| Crystal | System | Method | Remark | VBM depth below vacuum [eV] |
|---|---|---|---|---|
| Zr$_{2}$S$_{3}$Se | nanosheet | GGA-PBEsol | - | 6.7 |
| In$_{2}$SeS | nanosheet, -1.2% biaxial strain in its plane | GGA-PBE | doubtful | 6.4 |